{"compound": "beta-Si3N4 (0001) (clean surface)", "system": "surface Si atom (bonded to 3 N, and to O of the adsorbate; 1.6 Å below the adsorbate-free surface's top heavy atom) beside adsorbed atomic O, adsorption density 0.67 nm⁻²", "method": "r2SCAN+rVV10", "remark": "the surface is metastable, as it has a lower form; a bond of the surface opens", "min. Si-N bond distance [Å]": 1.72, "longest Si-N bond distance [Å]": 1.77, "bond length between surface Si and adsorbate O [Å]": 1.67}